First-principles data

Compound, Symmetry, System, measured, Theory, Result
zinc silicate (Zn₂SiO₄), I4̄2d, "substitutional W on the Si site, on 1 of 4 sublattice sites", "undoped Zn2SiO4 (willemite, R-3): band gap = 5.4 eV", DFT-HSE06, calculated largest energy gap near the Fermi level 3.604 eV; calculated occupied-unoccupied gap 0.342 eV; net spin magnetic moment per cell 2 μB; largest atomic spin magnetic moment 0.925 μB
Pb6S2Se3Te, P-3m1, "neutral Te-on-S antisite, 48-atom cell", -, DD-RSH-CAM, calculated largest energy gap near the Fermi level 0.574 eV; calculated occupied-unoccupied gap 0.574 eV
CoPSe, Pca21, "S substituting for P, 1 in 8", -, r²SCAN+rVV10, calculated largest energy gap near the Fermi level 0.943 eV; calculated occupied-unoccupied gap 0.000 eV
CuBiSe₂, Pnma, "substitutional Te on the Se site (4-fold site), on 1 of 16 sublattice sites", -, HISS+SOC, calculated largest energy gap near the Fermi level 0.849 eV; calculated occupied-unoccupied gap 0.849 eV